DFT results

The reaction O-[C6H15Si]* + Hf(NMe2)4 → O-Hf(NMe2)3* + [C6H15Si]NMe2 (Hf(NMe2)4 = tetrakis(dimethylamido)hafnium) at a full inhibitor layer of butyl(dimethylamino)dimethylsilane (bound by SiMe2(nBu)(NMe2) + H* → SiC6H15* + C2H7N; 2.1 per nm²), less one molecule per cell, on amorphous SiO2 with 4.1 OH per nm² (1.45 nm² cell, gas at 10 Pa) was studied in transition-state theory on optB88-vdW//r²SCAN+rVV10 (remark: not checked against measurements; an unconfirmed saddle; one patch of a glass that a learned potential made; the slab has a lower form; with estimated vibrations), where its log10 of the net rate per site in s⁻¹ at 150 °C, ignoring competing reactions equals -16.0, its log10 of the net rate per site in s⁻¹ at 250 °C, ignoring competing reactions equals -13.2 and its log10 of the net rate per site in s⁻¹ at 350 °C, ignoring competing reactions equals -11.9.
Within DFT (r2SCAN), an In atom (bonded to 4 O; to 5 O without the defect; 3.86 Å from the defect) at interstitial H (charge -1; as H on metal; nearest metals Ga at 1.6 Å, Zn at 1.7 Å, Ga at 3.1 Å, Ga at 3.1 Å and Ga at 3.1 Å) in low-density amorphous structure of InGaZnO₄ at 5.53 grams per cubic centimetre (remark: not checked against measurements; a learned potential made the glass; usually not the lowest form at this charge; without the cell's charged background, about 0.2 eV higher per unit of positive charge; with the core hole its sign may differ) is found to have an In 1s BE shift (initial state only) vs. mean In BE of the defect-free film of 0.71 eV and an initial-state chemical shift of the In 1s XPS binding energy from the same atom's defect-free value of 0.29 eV.